DFT results

When monoclinic ZnCd2Hg4STe6 in Cm is calculated with HSE06 hybrid DFT, the ΔH_mix relative to Cd3Hg4STe6 (Cm) and Zn3Hg4STe6 (Cm) is -2.425 meV per atom.
When monoclinic Zn2CdHg4STe6 in Cm is calculated with r2SCAN meta-GGA, the ΔH_mix relative to Cd3Hg4STe6 (Cm) and Zn3Hg4STe6 (Cm) is 6.177 meV per atom.